## out-diffusion of hydrogen at the (110) face of molybdenum, 1.8 H atoms/nm², from the lowest-energy site at a depth of 2.15–4.3 Å to the lowest-energy site within 2.15 Å below the surface
BEEF-vdW on rescaled rev-vdW-DF2 geometries results
overall ΔE‡ (no ZPE correction): 0.36 eV

## MoSi2, step running along the [001] direction on the (110) facet, C11b structure, unreconstructed, one layer high, from the vicinal (310) surface with terraces 4.5 Å wide
PBEsol results
remark: such dipoles came out smaller than the few measured ones
step-induced dipole moment μ per edge repeat (μ > 0 lowers the work function): -0.382 D

## Pd/Si(100)-p(2×2) (single adatom, clean surface with buckled dimers)
rev-vdW-DF2 results
remark: the same calculation in r2SCAN+rVV10 missed its lab check on metal adatoms
E_ads (vs. isolated atom, negative = bound): -3.888 eV

## V_N in a TaN(001)/a-SiO2/TaN(001) stack with 4.0 extra O atoms per nm², electrode site coordinated to 6 Ta, 4.4 Å in from interface 1, density per area 8.0×10¹³ cm⁻²
r²SCAN results
remark: one site in one model; only its sign was checked against measurements
Δφ_bn (positive if EWF rises): -0.15 eV

## hydrogen-covered (100) face of Si0.5Ge0.5 (2×1 phase, one H bound to each dimer atom), band of the bend of GeH bonded to three Si (2 modes per cell) at the reacting site after the step Si-H* + MoO2Cl2 → Si-MoO2Cl* + HCl, in-plane cell area of 1.2 nm²
r²SCAN+rVV10 results
remark: one random arrangement of the alloy; the product may have lower forms
lowest harmonic normal-mode frequency within the band: 560 cm⁻¹
highest harmonic frequency in the band: 569 cm⁻¹

## aqueous-phase Ge–Si bond scission by HF2⁻ in the Ge(OSiH3)2(SiH3)-SiH3 model cluster for SiGe under native oxide, 3 additional explicit H₂O, etchant at 1 mol L⁻¹, alternative pathway (associative) rather than the lowest found
PBE0-D3(BJ)/SMD//B3LYP-D4 results
remark: this method missed its lab check; rough, as a constrained structure stands in for a saddle; ωB97M-V's barriers for Ge and SiGe are far above those from measured etch rates
free energy of activation ΔG_act (25 °C, max. rise from reactants or any prior minimum): 157.3 kJ mol⁻¹

## gas-phase dissociative ionization e⁻ + Ru(CNMe) → Ru⁺ + CNMe + 2 e⁻, CNMe: methyl isocyanide
CCSD(T)//ωB97X-D3(BJ) results
remark: not checked against measurements; a large triples correction; an atom's spin-orbit lowering may be too small
thermochemical threshold E_th(0 K): 8.98 eV

## anti-aligned van der Waals bilayer of HfS2 with an AbC bottom layer and a CbA top layer, atomic planes listed from the bottom, A/B/C for anions and a/b/c for cations
LDA results
remark: not checked against measurements
E − E(AbC AcB): 47.51 meV per unit cell
vertical separation between the closest atomic planes of neighboring layers: 3.366 angstrom

## gas-phase reaction SiMe3(CH2tBu) → SiMe3 + CH2tBu
ωB97M(2)//PBE0-D3(BJ) results
BDE_298: 374.5 kJ mol⁻¹

## gaseous AlH3(thf), name: trihydrido(tetrahydrofuran)aluminium
binary-encounter-Bethe (BEB) theory on Hartree-Fock orbitals with an ωB97M-V threshold results
remark: not checked against measurements
electron-impact ionisation rate coefficient for Maxwellian electrons at kT = 2 eV: 4.7e-16 m³/s
electron-impact ionisation rate coefficient for Maxwellian electrons at kT = 3 eV: 3.5e-15 m³/s
electron-impact ionisation rate coefficient for Maxwellian electrons at kT = 5 eV: 2.1e-14 m³/s
electron-impact ionisation rate coefficient for Maxwellian electrons at kT = 10 eV: 1.1e-13 m³/s

## isolated system of one neutral calcium atom and one neutral cadmium atom, lowest potential curve found, separated-atom asymptote set to zero
scalar-relativistic ωB97M-V results
remark: not checked against measurements
pair interaction energy at an interatomic distance of 1.2 Å: 64.81 eV
pair interaction energy at an interatomic distance of 1.3 Å: 44.97 eV
pair interaction energy at an interatomic distance of 1.4 Å: 31.62 eV
pair interaction energy at an interatomic distance of 1.5 Å: 22.60 eV
pair interaction energy at an interatomic distance of 1.6 Å: 16.46 eV
pair interaction energy at an interatomic distance of 1.8 Å: 9.227 eV

## amorphous In-Ga oxide (In:Ga = 2:1), In atom (bonded to 5 O; to 6 O without the defect; 2.69 Å from the defect) at an O vacancy (charge +2; the missing O was bonded to 2 In and 2 Ga; nearest metals Ga at 2.2 Å, In at 2.6 Å, In at 2.7 Å, Ga at 2.7 Å and Ga at 3.4 Å)
r²SCAN results
remark: not checked against measurements; a learned potential made the glass; without the cell's charged background, about 0.2 eV higher per unit of positive charge; with the core hole its sign may differ
initial-state In 1s core-level shift (CLS) from the mean In binding energy in the defect-free film: -0.04 eV
initial-state indium 1s core-electron binding energy minus that of the same atom without the defect: 0.25 eV

## noncentrosymmetric orthorhombic Pca2₁ polymorph of HfO2, (101)-oriented film, ε = -3% (biaxial), monodomain, x1 along the long cell axis, x3 along P referenced to fluorite
PBEsol results
remark: not checked against measurements
piezoelectric constant e33: -1.79 C/m²
piezoelectric constant e31: -1.47 C/m²
piezoelectric constant e32: -1.95 C/m²
piezoelectric constant e15: -0.23 C/m²
piezoelectric constant e24: 0.67 C/m²

## gaseous Mo(EtCp)(CO)⁻, triplet, anion of: carbonyl(ethylcyclopentadienyl)molybdenum
ωB97X-D3(BJ) results
remark: a ground state's spin is unsure
E_ZPE: 4.008 eV

## amorphous In-Ga-Zn oxide (In:Ga:Zn = 5:1:6), In atom (neighbours O at 2.07, 2.10, 2.14 and 2.14 Å; nearest metal Zn at 3.01 Å; 2.26 Å from the defect) at an O vacancy (charge +1; the missing O was bonded to 3 In and 1 Zn; nearest metals Zn at 1.8 Å, In at 2.3 Å, In at 2.5 Å, In at 2.8 Å and In at 2.9 Å)
r²SCAN results
remark: not checked against measurements; a learned potential made the glass; it may ionize in a larger cell; this method's Ga and In couplings were 30 to 70% too small in two measured radicals; the isotropic part lacks core polarization; this form is never the stable one in HSE06
¹¹⁵In Fermi contact hyperfine coupling: 1164 MHz
principal hyperfine parameter A_ii of ¹¹⁵In (smallest in magnitude): 1124 MHz
middle eigenvalue of the In-115 hyperfine matrix (ordered by magnitude): 1128 MHz
largest-magnitude eigenvalue of the In-115 hyperfine matrix: 1239 MHz

## orthorhombic YPdAl (space group Pnma), r2SCAN-relaxed structure, b < a < c
r²SCAN results
mean Fermi velocity v_F: 4.89 ×10⁵ m/s

## amorphous In-Zn mixed oxide with a molar In-to-Zn ratio of 5:1, O atom (bonded to 3 In at 2.04 to 2.10 Å), melt-quench model no. 2, without defects
r²SCAN with semicore states results
remark: such values missed their lab check; a learned potential made the glass; the sign means little, as η is near 1
¹⁷O QCC (C_Q): 4.72 MHz

## gas-phase EI fragmentation HfF3(NH2) + e⁻ → [HfF2(NH2)]⁺ + F + 2e⁻
CCSD(T)//ωB97X-D3(BJ) results
remark: not checked against measurements
thermochemical threshold E_th(0 K): 14.12 eV

## initially bare amorphous Al2O3 surface at an adsorbed HCl coverage of 2.7 nm⁻², surface area of 1.11 nm² per cell
r²SCAN+rVV10 results
remark: a rebuilt layer, which a real surface needn't reach; from a provisional projection; one patch of a glass that a learned potential made
ICOHP(H-O), mean for added H bonded to 1 O: -8.87 eV
mean ICOBI per H–O bond, added H with 1 O neighbours: 0.72

## a shorted capacitor of wurtzite GaN (0001) between B-ended TiB2(0001) electrodes, 8 cation planes thick, AlB2-type TiB2 strained to fit the film, abrupt single-domain model, at the interface that the polarization points away from
r²SCAN+rVV10 results
remark: not checked against measurements; the electrode is strained by up to 5.2%
2D density of N(film)···B(electrode) close contacts: 11.4 per nm²
smallest interatomic separation between film-side N and electrode-side B: 1.58 angstrom
mean interfacial bond length between film N and electrode B: 1.58 angstrom

## khatyrkite (CuAl2), tantalum incorporated on the aluminum sublattice (Ta_{Al})
r²SCAN results
remark: not checked against measurements
defect relaxation volume: 0.8 Å³
rate of change of formation energy with (001) in-plane biaxial tensile strain: 1 meV/%
dE_f/dε (uniaxial stress ∥ [100], tensile ε > 0): 0 meV/%

## Al-terminated θ-CuAl2(110) / 3 atomic planes of Ta-terminated rock-salt TaN(111) / Al-terminated θ-CuAl2(110) junction, written from the bottom layer up, lattice-matched with 3:7:3 surface cells, strains up to 2.1%, close-packed rows misoriented by 17° at the lower interface and 17° at the upper
r²SCAN results
remark: this method missed its lab check; an idealized interface; a layer is distorted or partly rebuilt
adhesive work between TaN and the CuAl2 above it: 3.18 J/m²

## underdense amorphous InGaZnO4 of density 5.24 g/cm³, Ga atom (bonded to 4 O; 3.79 Å from the defect) at an O vacancy (charge 0; the missing O was bonded to 1 In, 1 Ga and 1 Zn; nearest metals Ga at 1.4 Å, Zn at 1.8 Å, In at 2.2 Å, Zn at 3.0 Å and In at 3.5 Å)
LAK on r²SCAN geometries results
remark: such values missed their lab check; a learned potential made the glass
NQCC C_Q for Ga-71: 12.8 MHz

## Si3Ge (P-4m2) containing 1.5×10²¹ Sn atoms/cm³ in place of 4.17% of the Si atoms, ordered alloy, periodic array of neutral dopants, site beside 2 Si and 2 Ge, at the undoped r2SCAN lattice, site symmetry mm2, no spin-orbit coupling
TASK on r²SCAN geometries results
remark: not checked against measurements; another form is close in energy, and other methods may prefer it
doping-induced valence band edge shift (aligned at the host cores): 0.067 eV
Bloch spectral weight of the VB edge: 96 %
Sn-projected weight of the valence-band edge: 6.8 %
CBM energy of the doped crystal relative to the pristine CBM, after alignment at the host cores: 0.001 eV
band-unfolding weight of the CBM state: 98 %
Sn contribution to the conduction band minimum: 3.0 %